First-principles data

[HSE06 hybrid DFT] an O dangling bond (backed by one Si) with added CH3 near the interface of SiO2 on Si0.75Ge0.25(001) strained to Si, 5.4 Å into the amorphous SiO2 from interface 1 (remark: one site in one model; has a partly filled orbital; the site was built around H, so may be tight; a lower structure may be missing; not checked against measurements): binding energy (positive if bound) relative to a free CH3 radical, charge 0 before and after = 4.13 eV